Computed values

- Ti adatom on the Si-terminated C54 TiSi2(011) surface, top atoms shifted to the lowest form found in the cut's own cell, with a the shortest axis and c the longest: RPBE + transition-state theory with r2SCAN vibrations (remark: the same calculation in r2SCAN missed its lab check on pure metals' adatoms; its lowest form is Si vacancy plus Si adatom plus Ti adatom; a lower path may exist; a lower form of the defect may exist; uses lower magnetic states in which it wasn't relaxed; this form of the face wouldn't be stable in equilibrium) log10 D_defect (cm²/s) at 300 °C, ⊥ [-100] -12.9, log10 of the surface mass-transport diffusivity δD (cm³/s) at 100 °C across [-100], stoichiometric crystal -32.3, log10 of the surface mass-transport diffusivity δD (cm³/s) at 300 °C across [-100], stoichiometric crystal -24.5, log10 of the surface mass-transport diffusivity δD (cm³/s) at 400 °C across [-100], stoichiometric crystal -22.3